First-principles data

With r2SCAN, we obtain for a lithium-on-mercury substitution (Li(Hg)) in tetragonal SnHgCu2S4 (I-42m, No. 121) (1 in every 4 substituted) (remark: doubtful) a substitution energy of -2.16 eV. Calculations on an oxygen-on-fluorine substitution (O(F)) (site 1 of 3) in triclinic YCs3F6 (P-1, No. 2) (1 in every 18 substituted) with SevenNet-l3i5 (machine-learned potential) yield a substitution energy of 4.33 eV.